Simulation summary

rock-salt HfN (Fm-3m) by LDA => elastic stiffness constant C44 126.3 GPa, VRH Poisson's ratio 0.258, polycrystalline longitudinal sound velocity 6.136 km s⁻¹, shear sound speed (polycrystalline) 3.505 km s⁻¹, θ_D from the mean sound velocity 519.5 K; vs experiment: C44 150 GPa (rock salt), Poisson's ratio 0.25 (cubic), Debye temperature 291 K (NaCl type, 298 K, diffraction, X-ray Debye-Waller factors)